Calculated properties

When rhombohedral Ta3V3Nb (space group R-3, #148) is calculated with HSE06 hybrid DFT (remark: doubtful: it relaxed to a cell whose proportions differ from the given one's by over 8%), the calculated band gap is 0.00 eV.

We ran rev-vdW-DF2 on a neutral Pd vacancy (site 1 of 3) in Sc6Pd5In (space group C2/m) (24-atom cell, from the pure elements) (remark: doubtful: it includes the strain energy of another functional's geometry) and found that its defect formation energy is 2.35 eV.